Simulation summary

Compound & Symmetry & Functional & Remark & Result \\
\hline
Bi₃La₄N₂Sr₂ & #139 & r²SCAN+rVV10 & - & interband part of Im ε(ω) at a photon energy of 0.5 eV 5.1; interband part of Im ε(ω) at a photon energy of 0.75 eV 0.90; interband part of Im ε(ω) at a photon energy of 1 eV 0.80; interband part of Im ε(ω) at a photon energy of 1.25 eV 5.2; interband part of Im ε(ω) at a photon energy of 1.5 eV 5.9; interband part of Im ε(ω) at a photon energy of 2 eV 6.1 \\
CmPoBr & #129 & r²SCAN+rVV10 & - & hole effective mass in the ab plane 0.22 m₀; hole effective mass along c 3.2 m₀ \\
As₄Pd₄TiZr₂ & #6 & DFT-r2SCAN & - & plasma frequency 0.83 eV; rms band velocity at the Fermi level 2.11 ×10⁵ m/s; ρ0λ product 162 ×10⁻¹⁶ Ω m²; lowest plasma frequency ωp 0.60 eV; maximum plasma energy ħω_p 0.96 eV; resistivity scaling figure of merit ρλ for the best axis 107 ×10⁻¹⁶ Ω m² \\
P₅Sc₆ & #12 & DFT-r2SCAN & - & optical absorption per unit volume of a small spherical particle in water between 400 and 700 nm 13 μm²/μm³; optical absorption per unit volume of a small spherical particle in water between 700 and 1350 nm 6.2 μm²/μm³ \\
HfN₄PuSr₂ & #10 & DFT-r2SCAN & - & EFG tensor eigenvalue Vzz for Hf 12.2 ×10²¹ V/m²; Hf quadrupolar asymmetry parameter ηQ 0.77; magnitude of CQ(Hf) 993 MHz; highest zero-field quadrupole resonance frequency of the Hf nuclei 199 MHz \\
Cu₁₅Ge₄ & #220 & DFT-r2SCAN & - & Cu 3d PDOS at EF (states/eV/Cu atom) 0.072; Ge 4s PDOS at EF (states/eV/Ge atom) 0.039; Ge 4p PDOS at EF (states/eV/Ge atom) 0.31 \\
Mg3Ni9GeC2 & P-3m1 & DFT-r2SCAN & - & V/N 12.2 Å³/atom \\
FeGeIrRu & #216 & DFT-r2SCAN & - & plasma frequency 4.14 eV; rms band velocity at the Fermi level 4.06 ×10⁵ m/s; ρ0λ product 16.9 ×10⁻¹⁶ Ω m²; degree of transport spin polarisation 70 % \\
Ca₂Ni₃RuSi₄ & #115 & DFT-r2SCAN & metallic, and in good metals electrons carry most of the heat & Pugh's ductility index (B/G) 1.87; longitudinal sound velocity 6.51 km/s; sound velocity vT (shear mode) 3.64 km/s; average sound velocity 4.05 km/s; Debye temperature θD 486 K; minimum phonon thermal conductivity 1.2 W m-1 K-1 \\
Li₂NbO₆U & #14 & r²SCAN+U & - & effective mass of electrons at an angle of 14° to the normal of the ab plane 1.3 m₀; electron effective mass along b 1.4 m₀; me* (14° from [100]) 2.1 m₀ \\
Fe₃MnZr₂ & #166 & DFT-r2SCAN & - & width of the hyperbolic frequency range 0.00 eV; average interband ε₂ between 800 and 2500 nm 40 \\
Pd3Pt2 & I4/mmm & DFT-r2SCAN & - & magnetisation μ0M 0.30 T; Fermi-level spin polarization -48 % \\